{"compound": "ZrRhIrGa", "space_group": "I-4m2", "method": "r²SCAN", "(ρλ)_max (worst transport axis) [×10⁻¹⁶ Ω m²]": 86.3}
{"compound": "thorium rhodium phosphide ThRhP", "space_group": "#194", "method": "r²SCAN", "σ_abs/V for a small spherical nanoparticle in water at λ = 400–700 nm [μm²/μm³]": 9.3, "σ_abs/V for a small spherical nanoparticle in water at λ = 700–1350 nm [μm²/μm³]": 5.4}